Computed values

Formula; Symmetry; Case; Method; (001) out-of-plane strain [%]
BaSrHfSnO₆; P4₂/mmc, no. 131; (001) in-plane biaxial strain of -4.5%; PBEsol; 2.732